cubic Y2O3 [Ia-3], interstitial H next to interstitial H, in its lowest form at each charge by DD-r²SCAN (remark: the pair may not be bound; not checked against measurements) -> transition level above valence band (+2/0) 3.82 eV, pressure coefficient of the transition level's height above the valence band (+2/0) -1 meV/GPa, pressure coefficient of the transition level's depth below the conduction band (+2/0) 30 meV/GPa